Simulation summary

Q: What does r2SCAN meta-GGA give for a Ge$_{4}$LaNi$_{2}$Y(110) slab (space group Amm2) (5.9 Å film)?
A: The mean NN distance is 2.486 Å, the slab thickness between the outermost nuclei is 4.993 Å and the minimum interatomic distance is 2.253 Å.

Task: estimate the r2SCAN meta-GGA result for an AgAuCuIn(11-20) slab (space group P3m1) (7.5 Å film).
Answer: mean NN distance 2.643 Å, slab thickness between the outermost nuclei 6.730 Å and minimum interatomic distance 2.491 Å

Task: estimate the r2SCAN meta-GGA result for the (10-10) surface of Ti3N (space group R-3c) (5.9 Å film).
Answer: mean NN distance 1.995 Å, slab thickness between the outermost nuclei 4.347 Å and minimum interatomic distance 1.916 Å

Q: What does HSE06 hybrid DFT give for a wolframite-type GaO$_{4}$Ta(001) slab (9.9 Å film)?
A: The mean NN distance is 1.889 Å, the slab thickness between the outermost nuclei is 9.087 Å and the minimum interatomic distance is 1.821 Å.

Q: What does r2SCAN meta-GGA give for the (10-10) surface of Mg3IrGa3Ge2 (space group P-62m) (11.8 Å film)?
A: The mean NN distance is 2.602 Å, the slab thickness between the outermost nuclei is 10.22 Å and the minimum interatomic distance is 2.525 Å.

Task: estimate the GGA-PBEsol result for a slab cut parallel to the (10-10) plane of Mn$_{3}$Sn (about 9 Å thick, with Ge for the outermost Sn) (remark: doubtful).
Answer: mean NN distance 2.416 Å, distance between the outermost atomic planes 7.521 Å and substituent–host NN distance in the slab 2.561 Å

Q: What does HSE06 hybrid DFT give for a CdK$_{2}$S$_{4}$Sn(001) slab (space group I-42m) (16.8 Å film)?
A: The mean NN distance is 2.617 Å, the slab thickness between the outermost nuclei is 16.38 Å and the minimum interatomic distance is 2.365 Å.

Q: What does HSE06 hybrid DFT give for the (100) surface of NaFeF3 (space group Pnma) (5.7 Å film)?
A: The mean NN distance is 2.020 Å, the slab thickness between the outermost nuclei is 4.665 Å and the minimum interatomic distance is 1.898 Å.

Q: What does GGA-PBEsol give for a (001) film of RhSb (about 10 Å thick, with Bi for the outermost Sb)?
A: The mean NN distance is 2.597 Å, the distance between the outermost atomic planes is 8.752 Å and the substituent–host NN distance in the slab is 2.737 Å.

Task: estimate the r2SCAN meta-GGA result for the (110) surface of TiNi2Cu (space group P4/mmm) (6.4 Å film).
Answer: mean NN distance 2.442 Å, slab thickness between the outermost nuclei 4.372 Å and minimum interatomic distance 2.379 Å

Task: estimate the HSE06+D3 result for a sheet of AsSeCl (space group C2/m) (1 layer).
Answer: mean NN distance 2.522 Å, distance between the outermost atomic planes 3.376 Å, lattice parameter a 3.719 Å and unit-cell parameter b 6.470 Å

Q: What does GGA-PBEsol give for a slab cut parallel to the (010) plane of Ca$_{2}$O$_{6}$PbSn (about 12 Å thick (on the ordered crystal's own axes), with S for the outermost O)?
A: The mean NN distance is 2.121 Å, the distance between the outermost atomic planes is 12.37 Å and the substituent–host NN distance in the slab is 2.427 Å.